Computed values

| compound | symmetry | method | result |
|---|---|---|---|
| Ni2CoS3 | P3m1 | r2SCAN | Ni 3d electron count per atom (filled states) 8.6; occupied Ni 3d band center relative to the Fermi level -2.36 eV; Co 3d electron count per atom (filled states) 7.5; occupied Co 3d band center relative to the Fermi level -2.70 eV; S 3p electron count per atom (filled states) 4.7; occupied S 3p band center relative to the Fermi level -4.46 eV |
| Bi4Mg(P2O7)4 | P1 | r2SCAN | O 2p electron count per atom (filled states) 5.0; occupied O 2p band center relative to the Fermi level -3.32 eV |
| KThCu2P2 | P-3m1 | r2SCAN | K 3p electron count per atom (filled states) 6.0; occupied K 3p band center relative to the Fermi level -15.05 eV; Th 6d electron count per atom (filled states) 2.9; Th 5f electron count per atom (filled states) 0.6; occupied Th 5f band center relative to the Fermi level -2.48 eV; Cu 3d electron count per atom (filled states) 9.7 |
| Zr4SnSbN2 | P-6m2 | r2SCAN | Zr 4d electron count per atom (filled states) 2.9; occupied Zr 4d band center relative to the Fermi level -3.01 eV; Sn 5s electron count per atom (filled states) 1.4; occupied Sn 5s band center relative to the Fermi level -7.83 eV; Sn 5p electron count per atom (filled states) 2.8; occupied Sn 5p band center relative to the Fermi level -3.11 eV |